According to rSCAN, neutral antisite bismuth on the thallium sublattice (BiTl) in TlBi2 (P6/mmm) (36-atom cell) has a DOS near E_F (about ±0.4 eV) of 0.463 states/eV per atom.
According to GGA-PBEsol, TaNbC2 (P-6m2) has a DOS near E_F (about ±0.4 eV) of 0.387 states/eV per atom.
According to GGA-PBEsol, aluminum incorporated on the silicon sublattice (AlSi) (site 1 of 4) in ZrTi2PtSi4 (Pm) (1 in 16) has a DOS near E_F (about ±0.4 eV) of 0.592 states/eV per atom.
At the GGA-PBEsol level, Ga (Fm-3m) shows a DOS near E_F (about ±0.4 eV) of 0.389 states/eV per atom.
At the r²SCAN level, Mo substituting for Ta in TiTaNbC3 (P3m1) (1 in 4) shows a DOS near E_F (about ±0.4 eV) of 0.334 states/eV per atom.
At the GGA-PBEsol level, BaSrZrMnO6 (Pmmm) (remark: not the ground state) shows a DOS near E_F (about ±0.4 eV) of 0.109 states/eV per atom, an electron spin polarization in an energy window around E_F of 80.57 % and a maximum spin magnetic moment on a single atom of 2.736 μ_B.
At the r²SCAN level, TiTa2MoSi8 (Pmm2) shows a DOS near E_F (about ±0.4 eV) of 0.415 states/eV per atom.
According to rev-vdW-DF2, neutral antisite bismuth on the sodium sublattice (BiNa) in NaBi3 (P6_3/mmc) (24-atom cell) has a DOS near E_F (about ±0.4 eV) of 0.487 states/eV per atom.
According to GGA-PBE, Sn3Si5 (R3) has a DOS near E_F (about ±0.4 eV) of 0.286 states/eV per atom.
At the r²SCAN+rVV10 level, nickel incorporated on the vanadium sublattice (Ni_V) in VMoN2 (P6_3/mmc) (1 in 8) shows a DOS near E_F (about ±0.4 eV) of 0.424 states/eV per atom.
At the GGA-PBEsol level, a neutral vacancy on the zinc sublattice (VZn) in BaMg2Zn2Si3 (P-4m2) (32-atom cell) shows a DOS near E_F (about ±0.4 eV) of 0.239 states/eV per atom.
According to GGA-PBEsol, AgIr (P4/mmm) has a DOS near E_F (about ±0.4 eV) of 1.310 states/eV per atom, an electron spin polarization in an energy window around E_F of -5.47 %, an isotropically averaged Drude plasma energy of 7.259 eV, an intraband plasma energy for polarisation parallel to the basal plane of 8.105 eV, an unscreened plasma frequency along c of 5.164 eV and a direction-averaged ρλ of 4.856 10⁻¹⁶ Ω m².
According to GGA-PBEsol, Ca2Pd2In (C2/c) has a DOS near E_F (about ±0.4 eV) of 0.434 states/eV per atom.
According to rev-vdW-DF2, silicon incorporated on the gallium sublattice (SiGa) in InGaSe2 (P4/mmm) (12.5% Si) has a DOS near E_F (about ±0.4 eV) of 0.366 states/eV per atom.
According to r²SCAN, Si5C (P3m1) has a DOS near E_F (about ±0.4 eV) of 0.079 states/eV per atom.
According to r²SCAN, Ta substituting for W in HfZrW4 (F-43m) (1 in 16) has a DOS near E_F (about ±0.4 eV) of 0.466 states/eV per atom.
At the GGA-PBEsol level, Al2B2AsP2Sb (P1) shows a DOS near E_F (about ±0.4 eV) of 0.160 states/eV per atom and a formation energy referenced to the Cm phases of Al2B2As3Sb and Al2B2P3Sb of -3.697 meV/atom.
At the r²SCAN+D3(BJ) level, CsCu4As3 (P4/mmm) shows a DOS near E_F (about ±0.4 eV) of 0.495 states/eV per atom.
According to DFT-LDA, Ir7Pt (Cmmm) has a DOS near E_F (about ±0.4 eV) of 1.054 states/eV per atom.
According to r²SCAN, Hf3P2S3 (P-62m) has a DOS near E_F (about ±0.4 eV) of 0.139 states/eV per atom and a highest Γ-point phonon frequency of the simulation cell of 402.3 cm-1.
According to DFT-LDA, neutral antisite tellurium on the antimony sublattice (TeSb) in GeSb2Te4 (R-3m) (28-atom cell) has a DOS near E_F (about ±0.4 eV) of 0.446 states/eV per atom.
According to LAK, LaRh3B2 (P6/mmm) has a DOS near E_F (about ±0.4 eV) of 0.422 states/eV per atom.
At the AM05 level, a neutral vacancy on the nickel sublattice (VNi) in NiSb2 (Pnnm) (24-atom cell) shows a DOS near E_F (about ±0.4 eV) of 0.466 states/eV per atom.
According to r²SCAN, neutral antisite silicon on the platinum sublattice (SiPt) in PtNi3Si4 (R3) (32-atom cell) has a DOS near E_F (about ±0.4 eV) of 0.326 states/eV per atom.